DFT results

We ran GGA-PBE on InGaAl2O6 in Cm (remark: doubtful: it includes the strain energy of another functional's geometry) and found that its energy of mixing from GaAlO3 and InAlO3 in the P1 structure is -25.98 meV/atom.